r2SCAN gives intermetallic NiCu2 in No. 225 (remark: without LO-TO splitting) a top optical phonon of 265 cm⁻¹.
PET-OMAD-S (machine-learned potential) gives BiSbSe3 in No. 5 (remark: without LO-TO splitting) a top optical phonon of 185 cm⁻¹.